substitutional Sb on Si sites at the (113) twin boundary of C54-TiSi2 (replacing Si at 1.6 Å from the GB plane, one solute per 0.72 nm² of boundary, axes chosen so that a < b < c) was studied in r2SCAN (remark: not checked against measurements), where its solute segregation energy, referenced to a substitutional site in bulk TiSi2 (negative values favour segregation) equals 0.22 eV. Within r2SCAN, Si substituting for Ti at the coincidence interface of C54 TiSi2(001) with Ta-terminated WC-type TaN(0001) (substituting for Ti 1.1 Å from the interface plane, one antisite atom per 1.38 nm², matched at 7:19 surface cells, rotated by 4.2°, TaN strained by -1.2% and -1.8%, with a the shortest axis and c the longest) (remark: not checked against measurements; an idealized interface, with no sites tried inside the TaN; the host has moments that may be an artifact) is found to have a solute segregation energy, referenced to a substitutional site in bulk TiSi2 (negative values favour segregation) of -2.60 eV. Within r2SCAN, Ti substituting for Si at the coincidence interface of C54 TiSi2(001) with Ti-terminated TiN(111) (substituting on the most compressed Si site, one antisite atom per 1.38 nm², matched at 7:19 surface cells, rotated by 4.2°, TiN strained by -3.1% and -3.6%, with a the shortest axis and c the longest) (remark: not checked against measurements; an idealized interface, with no sites tried inside the TiN; a lower, rearranged form isn't counted; may not be fully relaxed; the host has moments that may be an artifact; the interface was relaxed in a higher electronic state) is found to have a solute segregation energy, referenced to a substitutional site in bulk TiSi2 (negative values favour segregation) of -0.36 eV.